When the (11-20) surface plane of lanthanum scandium selenide (LaScSe2) in R-3m (4.0 Å film) is calculated with r2SCAN (remark: doubtful), the density of electronic states g(E) within roughly 0.2 eV on either side of the Fermi level is 0.898 states/eV per atom.
When the (010) surface of La6P5S in C2/m (18.9 Å film) is calculated with r2SCAN, the density of electronic states g(E) within roughly 0.2 eV on either side of the Fermi level is 0.266 states/eV per atom.
We ran SOGGA on a (100) film of cerium cobalt germanide (CeCoGe3) (about 11 Å thick, with Y for the outermost Ce) (remark: doubtful) and found that its density of electronic states g(E) within roughly 0.2 eV on either side of the Fermi level is 0.997 states/eV per atom and its DOS spin polarization near EF is 28.00 %.
When the (001) surface of ScMnGe in I4/mmm (6.7 Å film) is calculated with HSE06 (remark: doubtful: the cells may be in different spin or electronic states, so their differences needn't come from the stated change), the density of electronic states g(E) within roughly 0.2 eV on either side of the Fermi level is 0.471 states/eV per atom, the DOS spin polarization near EF is -42.02 % and the largest local magnetic moment (spin contribution) is 3.476 μ_B.
We ran r2SCAN on Hf4InGaN2 in P-6m2 and found that its density of electronic states g(E) within roughly 0.2 eV on either side of the Fermi level is 0.289 states/eV per atom.
When the (100) surface plane of yttrium copper oxide (Y2Cu2O5) in C2/m (22.9 Å film) is calculated with LDA, the density of electronic states g(E) within roughly 0.2 eV on either side of the Fermi level is 0.305 states/eV per atom.
We ran HSE06 on AsS2Y3(10-10) in P-3m1 (13.6 Å film) and found that its density of electronic states g(E) within roughly 0.2 eV on either side of the Fermi level is 0.300 states/eV per atom.
We ran PBEsol on the (100) surface plane of Mn2Fe5Co intermetallic in I4mm (9.8 Å film) and found that its density of electronic states g(E) within roughly 0.2 eV on either side of the Fermi level is 1.177 states/eV per atom, its DOS spin polarization near EF is 17.42 % and its largest local magnetic moment (spin contribution) is 2.748 μ_B.
When the (010) surface plane of strontium scandium zirconium oxide (Sr2ScZrO6) in P21/c (11.6 Å film) is calculated with GAM, the density of electronic states g(E) within roughly 0.2 eV on either side of the Fermi level is 1.025 states/eV per atom.
We ran r2SCAN+SOC on the (001) surface plane of calcium platinum germanide (CaPtGe) in P21/c (10.5 Å film) and found that its density of electronic states g(E) within roughly 0.2 eV on either side of the Fermi level is 0.515 states/eV per atom.
When the (101) surface plane of Sc5Pd4Zn intermetallic in P4/mmm (9.6 Å film) is calculated with PBEsol, the density of electronic states g(E) within roughly 0.2 eV on either side of the Fermi level is 0.845 states/eV per atom.
We ran HSE06 on the (100) surface plane of Y2ZrCo2 intermetallic in Immm (5.6 Å film) and found that its density of electronic states g(E) within roughly 0.2 eV on either side of the Fermi level is 0.550 states/eV per atom.
When the (010) surface plane of calcium nickel phosphide (CaNi2P4) in Fddd (4.6 Å film) is calculated with WC (remark: doubtful), the density of electronic states g(E) within roughly 0.2 eV on either side of the Fermi level is 0.451 states/eV per atom.
We ran LDA on Au5CuBi4 intermetallic in I4 and found that its density of electronic states g(E) within roughly 0.2 eV on either side of the Fermi level is 0.432 states/eV per atom.
When the (110) surface plane of Mg3Au4Zn intermetallic in P4/mmm (9.2 Å film) is calculated with r2SCAN, the density of electronic states g(E) within roughly 0.2 eV on either side of the Fermi level is 0.299 states/eV per atom.
When the (101) surface plane of zirconium tantalum carbide (ZrTaC2) in P4/nmm (9.1 Å film) is calculated with HLE17, the density of electronic states g(E) within roughly 0.2 eV on either side of the Fermi level is 0.270 states/eV per atom.